Relaxed structures from a DFT study of Sn on Ga's site at the Ga core of the perfect 60° dislocation in GaAs (F-43m)

They can include metastable forms and reference structures, such as a clean host or a free molecule. Learned potentials proposed many of the starting structures, and made any amorphous part.

The defect in the dipole's cell (As288Ga287Sn, net moment 1 μB), relaxed in r2SCAN:
576
Lattice="18.9511 -19.7375 -0.8986 22.6495 19.7375 0.508 0 0 16.0337" pbc="T T T"
As 24.758 -0.446 -0.236
As 23.004 -3.717 0.012
Ga 18.334 -2.88 -0.002
Ga 25.306 -2.876 0.013
Ga 23.174 -6.178 0.141
As 16.099 -3.754 0.086
As 20.651 -16.858 0.207
Ga 23.03 -16.024 0.205
As 23.192 -13.557 0.235
As 25.607 -10.274 0.23
Ga 20.926 -9.454 0.221
As 20.869 -6.995 0.162
As 27.958 -6.917 0.207
Ga 16.268 -6.193 0.223
As 30.346 -3.417 0.186
Ga 16.139 -16.03 0.264
As 16.281 -13.578 0.324
Ga 25.555 -12.765 0.251
Ga 18.584 -12.739 0.264
As 18.622 -10.285 0.265
Ga 27.954 -9.437 0.27
Ga 30.301 -5.982 0.273
Ga 14.072 -9.475 0.385
As 14.012 -7.055 0.39
Ga 11.644 -3.019 0.417
As 11.138 -0.644 0.386
As 11.787 -10.278 0.512
Ga 32.921 -2.754 0.471
Ga 9.473 -6.368 0.622
As 7.16 -7.047 0.727
As 9.47 -3.986 0.745
As 33.692 -0.363 0.654
As 40.442 -0.436 0.658
Ga 36.047 0.433 0.654
As 36.484 2.868 0.832
Ga 5.171 -2.855 0.876
Ga 1.21 0.444 1.045
Ga 32.128 4.01 1.011
Ga 34.45 7.057 0.96
As 5.713 -0.439 1.072
Ga 8.138 0.331 1.067
As 8.824 2.744 1.138
As 32.132 6.392 1.063
As 29.84 3.307 1.226
Ga 29.81 10.284 1.168
Sn 30.363 0.777 1.253
Ga 11.357 3.45 1.265
As 11.315 6.002 1.25
Ga 13.65 6.922 1.328
Ga 27.547 7.093 1.264
As 13.656 9.444 1.275
As 27.514 9.51 1.27
Ga 16.001 10.268 1.348
As 16.063 12.756 1.349
Ga 25.329 13.593 1.342
Ga 25.441 3.742 1.415
As 18.403 6.151 1.41
As 25.306 6.189 1.364
Ga 20.708 6.981 1.409
As 20.667 9.443 1.378
Ga 22.971 10.281 1.356
As 23.026 12.738 1.38
Ga 18.423 13.554 1.393
As 25.503 16.044 1.418
As 14.444 -0.545 1.545
As 16.25 2.834 1.465
As 23.205 2.861 1.516
Ga 18.552 3.685 1.497
As 18.626 16.019 1.451
Ga 21.001 16.865 1.461
Ga 16.672 0.385 1.669
Ga 23.604 0.421 1.746
As 21.351 -0.442 1.757
As 28.132 -0.394 1.781
As 19.515 -3.719 2.025
Ga 21.789 -2.883 1.987
As 26.585 -3.67 2.064
Ga 14.931 -2.93 2.072
Ga 28.923 -2.775 2.106
Ga 19.544 -16.02 2.221
Ga 22.041 -12.735 2.24
As 22.09 -10.27 2.228
Ga 24.42 -9.457 2.224
As 17.418 -7.016 2.227
As 24.381 -6.984 2.161
Ga 19.695 -6.173 2.159
Ga 26.706 -6.146 2.187
As 17.209 -16.881 2.257
As 19.711 -13.563 2.261
Ga 15.179 -12.733 2.342
As 29.117 -10.318 2.294
Ga 17.481 -9.462 2.275
As 31.474 -6.886 2.306
As 15.197 -10.298 2.374
Ga 12.87 -6.264 2.412
Ga 33.853 -6.127 2.448
As 12.749 -3.852 2.4
Ga 10.637 -9.518 2.541
As 34.02 -3.643 2.5
As 10.612 -7.12 2.599
Ga 36.459 -2.865 2.563
Ga 32.654 0.708 2.611
As 37.007 -0.439 2.687
Ga 39.38 0.421 2.68
Ga 6.073 -6.205 2.756
Ga 8.461 -3.094 2.792
Ga 35.452 3.78 2.849
As 6.159 -3.775 2.855
As 35.536 6.205 2.938
As 2.279 -0.415 3.044
As 33.151 3.074 2.963
As 9.051 -0.727 3.094
Ga 4.656 0.437 3.074
As 5.208 2.865 3.106
Ga 7.655 3.62 3.137
Ga 30.985 7.123 3.099
As 7.76 6.113 3.161
Ga 10.139 6.89 3.233
As 30.962 9.524 3.151
As 12.667 2.704 3.309
Ga 28.718 3.947 3.276
As 28.697 6.349 3.264
Ga 12.485 10.319 3.257
Ga 26.387 10.316 3.291
As 26.422 12.75 3.332
Ga 13.146 0.234 3.427
As 26.57 2.929 3.449
Ga 14.987 3.635 3.426
As 14.877 6.122 3.356
As 21.878 6.16 3.42
Ga 17.205 6.964 3.401
Ga 24.156 7.007 3.372
As 17.178 9.442 3.361
As 24.109 9.457 3.354
Ga 19.508 10.261 3.382
As 19.571 12.727 3.395
Ga 21.9 13.564 3.394
Ga 24.435 16.891 3.439
As 19.762 2.857 3.527
Ga 22.035 3.704 3.504
As 22.1 16.022 3.456
As 17.892 -0.448 3.723
Ga 20.15 0.409 3.719
As 24.816 -0.425 3.793
Ga 27.033 0.525 3.757
As 23.011 -3.708 4.022
Ga 18.333 -2.881 4.008
Ga 25.314 -2.864 4.026
Ga 23.178 -6.172 4.15
As 16.098 -3.756 4.095
As 20.651 -16.858 4.217
Ga 23.03 -16.024 4.214
As 23.191 -13.558 4.244
As 25.605 -10.276 4.239
Ga 20.926 -9.453 4.23
As 20.871 -6.992 4.171
As 27.953 -6.923 4.214
Ga 16.265 -6.196 4.232
As 30.322 -3.436 4.186
Ga 16.119 -16.036 4.269
As 16.273 -13.582 4.333
Ga 25.554 -12.766 4.26
Ga 18.578 -12.741 4.272
As 18.622 -10.286 4.274
Ga 27.951 -9.441 4.279
Ga 30.293 -5.991 4.277
Ga 14.067 -9.482 4.393
As 14.01 -7.06 4.398
Ga 11.645 -3.018 4.426
As 11.139 -0.643 4.395
As 11.783 -10.291 4.519
Ga 32.858 -2.737 4.482
Ga 9.474 -6.368 4.631
As 7.16 -7.046 4.737
As 40.447 -0.44 4.671
As 33.446 -0.305 4.671
Ga 35.889 0.447 4.67
As 9.471 -3.986 4.754
As 36.451 2.867 4.837
Ga 5.171 -2.856 4.885
Ga 32.134 3.961 5.021
Ga 34.443 7.04 4.966
As 5.714 -0.44 5.08
Ga 8.139 0.33 5.076
Ga 1.213 0.444 5.055
As 8.824 2.743 5.146
As 32.131 6.352 5.068
As 29.896 3.128 5.208
Ga 29.811 10.285 5.18
Ga 11.357 3.449 5.274
As 11.314 6.002 5.259
Ga 13.649 6.923 5.335
Ga 27.547 7.103 5.283
As 13.655 9.445 5.282
As 27.514 9.517 5.285
As 18.403 6.151 5.42
As 25.306 6.195 5.378
Ga 20.709 6.981 5.42
As 20.668 9.442 5.388
Ga 16 10.269 5.356
Ga 22.972 10.28 5.366
As 23.026 12.737 5.389
As 16.063 12.757 5.357
Ga 18.424 13.553 5.402
Ga 25.33 13.59 5.355
As 25.504 16.042 5.429
As 16.251 2.834 5.474
As 23.199 2.861 5.53
Ga 18.553 3.685 5.506
Ga 25.429 3.749 5.45
As 18.625 16.017 5.46
Ga 21.001 16.862 5.47
As 14.444 -0.545 5.554
Ga 16.672 0.385 5.68
As 21.354 -0.442 5.765
As 28.266 -0.357 5.791
Ga 23.608 0.421 5.751
As 19.516 -3.718 6.034
Ga 21.791 -2.882 5.997
As 26.6 -3.656 6.072
Ga 14.931 -2.931 6.081
Ga 28.945 -2.772 6.127
Ga 30.252 0.909 6.083
Ga 19.536 -16.021 6.226
Ga 22.039 -12.734 6.248
As 22.091 -10.268 6.236
Ga 24.422 -9.453 6.232
As 17.418 -7.015 6.236
As 24.386 -6.977 6.17
Ga 19.696 -6.172 6.168
Ga 26.713 -6.136 6.194
As 17.197 -16.883 6.26
As 19.708 -13.563 6.268
As 29.117 -10.318 6.302
Ga 17.481 -9.46 6.284
As 31.473 -6.886 6.311
Ga 15.179 -12.73 6.352
As 15.197 -10.296 6.383
Ga 12.869 -6.266 6.42
As 12.749 -3.854 6.408
Ga 10.638 -9.523 6.548
Ga 33.85 -6.12 6.451
As 34.009 -3.633 6.492
As 10.612 -7.125 6.607
Ga 36.448 -2.862 6.564
As 36.961 -0.43 6.663
Ga 39.351 0.422 6.667
Ga 6.072 -6.207 6.766
Ga 8.461 -3.095 6.8
Ga 32.562 0.73 6.765
As 6.159 -3.776 6.864
Ga 35.461 3.788 6.867
As 33.171 3.081 6.992
As 35.537 6.21 6.951
As 9.051 -0.729 7.102
As 2.282 -0.414 7.051
Ga 4.658 0.438 7.083
As 5.209 2.865 7.114
Ga 7.656 3.621 7.145
Ga 30.995 7.111 7.101
Ga 28.758 3.919 7.227
As 7.76 6.113 7.17
Ga 10.139 6.89 7.242
As 30.964 9.513 7.157
As 12.666 2.704 7.316
As 28.711 6.323 7.259
Ga 12.485 10.32 7.265
Ga 26.39 10.31 7.308
As 26.423 12.745 7.345
Ga 13.144 0.233 7.435
Ga 14.985 3.635 7.433
As 14.876 6.122 7.364
As 21.879 6.159 7.431
Ga 17.203 6.964 7.408
Ga 24.157 7.009 7.386
As 17.177 9.441 7.369
As 24.109 9.458 7.365
Ga 19.506 10.262 7.39
As 19.571 12.727 7.403
Ga 21.9 13.563 7.402
Ga 24.434 16.892 7.446
As 19.762 2.857 7.539
As 26.596 2.917 7.452
Ga 22.036 3.703 7.519
As 22.1 16.021 7.464
As 17.896 -0.447 7.732
Ga 20.156 0.41 7.73
Ga 27.039 0.499 7.747
As 24.819 -0.432 7.796
As 23.013 -3.708 8.03
Ga 18.334 -2.881 8.016
Ga 25.319 -2.869 8.035
As 16.098 -3.756 8.103
As 20.646 -16.857 8.221
Ga 23.027 -16.024 8.22
As 25.606 -10.274 8.247
Ga 20.926 -9.452 8.239
As 20.872 -6.992 8.18
As 27.956 -6.92 8.223
Ga 16.266 -6.196 8.24
Ga 23.179 -6.172 8.158
As 30.335 -3.434 8.202
Ga 16.123 -16.035 8.281
As 16.275 -13.582 8.342
As 23.19 -13.557 8.251
Ga 25.554 -12.765 8.267
Ga 18.579 -12.74 8.281
As 18.622 -10.285 8.283
Ga 27.952 -9.439 8.287
Ga 30.298 -5.991 8.286
Ga 14.067 -9.482 8.403
As 14.01 -7.06 8.407
Ga 11.644 -3.021 8.433
As 11.138 -0.646 8.402
As 11.783 -10.291 8.529
Ga 32.878 -2.743 8.494
Ga 9.473 -6.372 8.639
As 7.16 -7.053 8.744
As 40.431 -0.436 8.662
As 33.52 -0.324 8.712
Ga 35.925 0.444 8.688
As 9.47 -3.989 8.762
Ga 5.172 -2.855 8.892
As 36.461 2.868 8.851
Ga 32.133 3.965 9.035
Ga 34.441 7.041 8.978
As 5.718 -0.44 9.087
Ga 8.141 0.331 9.084
Ga 1.204 0.445 9.055
As 32.129 6.354 9.083
As 8.825 2.744 9.154
As 29.896 3.117 9.212
Ga 29.812 10.276 9.186
Ga 11.357 3.45 9.282
As 11.314 6.002 9.267
Ga 13.649 6.923 9.344
Ga 27.566 7.063 9.292
As 13.655 9.445 9.291
As 27.522 9.487 9.293
As 18.401 6.15 9.427
As 25.313 6.186 9.386
Ga 20.706 6.981 9.427
As 20.665 9.442 9.395
Ga 15.999 10.27 9.361
Ga 22.969 10.281 9.374
As 23.026 12.738 9.397
As 16.062 12.759 9.36
Ga 18.422 13.556 9.407
Ga 25.327 13.596 9.359
As 25.504 16.045 9.434
As 16.248 2.833 9.482
As 23.215 2.86 9.537
Ga 18.549 3.685 9.514
Ga 25.452 3.741 9.455
As 18.621 16.021 9.461
Ga 20.997 16.864 9.475
As 14.441 -0.546 9.561
Ga 16.668 0.384 9.685
As 21.367 -0.44 9.774
As 28.275 -0.359 9.801
Ga 23.626 0.42 9.764
As 19.518 -3.717 10.042
Ga 21.793 -2.881 10.005
As 26.603 -3.657 10.082
Ga 14.93 -2.931 10.089
Ga 28.948 -2.771 10.137
Ga 30.279 0.889 10.071
Ga 19.541 -16.02 10.235
As 22.093 -10.268 10.245
Ga 24.423 -9.453 10.241
As 17.419 -7.014 10.244
As 24.388 -6.977 10.178
Ga 19.697 -6.171 10.176
Ga 26.714 -6.136 10.203
As 17.205 -16.881 10.27
As 19.711 -13.562 10.277
Ga 22.041 -12.733 10.256
As 29.117 -10.318 10.31
Ga 17.482 -9.46 10.292
As 31.474 -6.888 10.321
Ga 15.18 -12.73 10.361
As 15.198 -10.296 10.391
Ga 12.868 -6.267 10.429
As 12.748 -3.854 10.417
Ga 33.853 -6.129 10.46
As 34.019 -3.646 10.502
Ga 10.636 -9.524 10.557
As 10.611 -7.126 10.616
Ga 36.456 -2.867 10.574
As 36.994 -0.438 10.673
Ga 39.374 0.423 10.679
Ga 6.072 -6.206 10.771
Ga 8.461 -3.094 10.808
Ga 32.585 0.724 10.758
As 6.159 -3.775 10.871
Ga 35.459 3.789 10.877
As 33.17 3.079 11.007
As 35.538 6.21 10.961
As 9.051 -0.728 11.111
As 2.282 -0.413 11.05
Ga 4.658 0.438 11.086
As 5.208 2.866 11.12
Ga 30.993 7.109 11.115
Ga 7.656 3.621 11.152
As 7.76 6.113 11.177
Ga 10.139 6.89 11.25
As 30.962 9.512 11.168
As 12.666 2.704 11.325
Ga 28.787 3.862 11.279
As 28.724 6.283 11.28
Ga 12.485 10.319 11.274
Ga 26.386 10.317 11.299
As 26.421 12.75 11.345
Ga 13.144 0.233 11.444
Ga 14.985 3.635 11.442
As 14.875 6.122 11.373
As 21.877 6.16 11.435
Ga 17.203 6.964 11.416
Ga 24.156 7.005 11.39
As 17.177 9.442 11.375
As 24.109 9.456 11.37
Ga 19.505 10.262 11.397
As 19.57 12.727 11.408
Ga 21.899 13.564 11.408
As 19.762 2.857 11.542
As 26.603 2.908 11.469
Ga 22.036 3.704 11.52
As 22.101 16.022 11.467
Ga 24.435 16.893 11.453
As 17.89 -0.448 11.735
Ga 20.147 0.409 11.728
As 24.838 -0.43 11.811
Ga 27.068 0.495 11.772
As 23.014 -3.708 12.038
Ga 18.332 -2.882 12.023
Ga 25.32 -2.869 12.044
As 16.097 -3.756 12.111
As 20.654 -16.856 12.229
Ga 23.032 -16.023 12.228
Ga 20.928 -9.452 12.247
As 20.873 -6.992 12.188
As 27.956 -6.92 12.232
Ga 16.265 -6.196 12.248
Ga 23.18 -6.171 12.166
As 30.334 -3.438 12.214
Ga 16.129 -16.033 12.29
As 16.278 -13.58 12.35
As 23.192 -13.557 12.259
Ga 25.555 -12.765 12.276
Ga 18.582 -12.739 12.289
As 18.624 -10.284 12.291
As 25.607 -10.274 12.255
Ga 27.952 -9.439 12.295
Ga 30.298 -5.992 12.295
Ga 14.066 -9.483 12.411
As 14.009 -7.061 12.415
Ga 11.644 -3.019 12.442
As 11.138 -0.644 12.412
As 11.782 -10.294 12.538
Ga 32.876 -2.762 12.499
Ga 9.473 -6.368 12.646
As 40.46 -0.44 12.665
As 33.551 -0.348 12.686
Ga 35.962 0.446 12.693
As 7.16 -7.046 12.751
As 9.47 -3.986 12.77
Ga 5.17 -2.855 12.9
As 36.465 2.872 12.86
Ga 32.121 3.953 13.047
Ga 34.438 7.037 12.989
As 5.712 -0.439 13.096
Ga 8.137 0.33 13.092
Ga 1.221 0.445 13.061
As 32.126 6.346 13.095
As 8.823 2.744 13.163
Ga 29.81 10.285 13.191
As 29.918 3.04 13.288
Ga 11.356 3.45 13.29
As 11.314 6.002 13.275
Ga 27.547 7.097 13.269
As 13.655 9.445 13.3
As 27.514 9.512 13.285
As 18.402 6.152 13.435
As 25.309 6.185 13.388
Ga 13.649 6.923 13.353
Ga 20.707 6.982 13.434
As 20.666 9.444 13.403
Ga 16.001 10.266 13.371
Ga 22.97 10.282 13.38
As 23.025 12.739 13.405
As 16.065 12.753 13.369
Ga 18.425 13.55 13.415
Ga 25.328 13.593 13.367
As 25.502 16.044 13.443
As 16.25 2.834 13.489
As 23.205 2.862 13.539
Ga 18.552 3.686 13.521
Ga 25.445 3.736 13.464
As 18.632 16.014 13.467
Ga 21.006 16.862 13.482
As 14.444 -0.545 13.57
Ga 16.672 0.385 13.694
Ga 23.594 0.42 13.75
As 21.344 -0.445 13.769
As 28.297 -0.357 13.832
As 19.514 -3.719 14.049
Ga 21.788 -2.884 14.01
As 26.6 -3.659 14.091
Ga 14.931 -2.93 14.097
Ga 28.944 -2.767 14.148
Ga 19.547 -16.019 14.243
Ga 24.423 -9.454 14.249
As 24.386 -6.979 14.187
Ga 19.695 -6.173 14.183
Ga 26.713 -6.137 14.213
As 17.214 -16.879 14.277
As 19.714 -13.562 14.285
Ga 22.043 -12.733 14.264
As 22.093 -10.268 14.253
As 29.117 -10.318 14.319
Ga 17.483 -9.46 14.3
As 17.418 -7.014 14.252
As 31.474 -6.885 14.332
Ga 15.184 -12.728 14.369
As 15.199 -10.294 14.4
Ga 12.87 -6.264 14.437
As 12.749 -3.852 14.425
Ga 30.296 0.845 14.367
Ga 33.856 -6.134 14.468
As 34.032 -3.653 14.503
Ga 10.637 -9.518 14.564
As 10.613 -7.12 14.623
Ga 36.471 -2.871 14.577
As 37.045 -0.447 14.663
Ga 39.405 0.422 14.676
Ga 32.73 0.707 14.748
Ga 6.072 -6.205 14.78
Ga 8.46 -3.094 14.816
As 6.158 -3.774 14.879
Ga 35.472 3.791 14.892
As 33.176 3.09 15.019
As 35.542 6.213 14.97
As 9.05 -0.727 15.119
As 2.279 -0.413 15.067
Ga 4.656 0.438 15.099
As 5.208 2.865 15.13
Ga 30.982 7.125 15.113
Ga 7.656 3.621 15.162
Ga 28.744 3.965 15.22
As 7.76 6.113 15.186
As 30.962 9.525 15.172
As 12.667 2.704 15.333
As 28.691 6.361 15.261
Ga 10.139 6.89 15.259
Ga 12.485 10.32 15.284
Ga 26.388 10.312 15.311
As 14.876 6.122 15.381
As 21.879 6.16 15.444
Ga 17.204 6.964 15.425
Ga 24.158 7.008 15.394
As 17.178 9.442 15.386
As 24.109 9.457 15.377
Ga 19.507 10.262 15.407
As 19.57 12.728 15.42
As 26.422 12.747 15.355
Ga 21.899 13.564 15.419
Ga 13.145 0.233 15.452
As 26.603 2.902 15.465
Ga 14.986 3.635 15.45
Ga 22.034 3.703 15.528
As 22.099 16.023 15.481
Ga 24.435 16.893 15.463
As 19.761 2.857 15.551
As 17.895 -0.446 15.746
Ga 20.154 0.41 15.74
Ga 26.974 0.456 15.732
